1. Cs2CeNdS4 (P-3m1): r²SCAN+rVV10 fully spin-polarised energy range at the top of the valence band 2.01 eV, energy separation between the spin-up and spin-down conduction band minima 0.04 eV